Q: What does r²SCAN give for Gd8AgGa7O24 (space group P1) (remark: the magnetic order is undecided)?
A: The net magnetic moment is 0.0 μB/atom.